Calculated properties

* Pb3SnTeSSe2 (C2/m): TPSSh calculated band gap 0.56 eV
* La2Pd2Sn, (100) surface slab, around 12 Å in thickness, indices relative to the ordered structure's axes, outermost La exchanged for Y: GGA-PBEsol density of states within about 0.2 eV of the Fermi level 0.513 states/eV per atom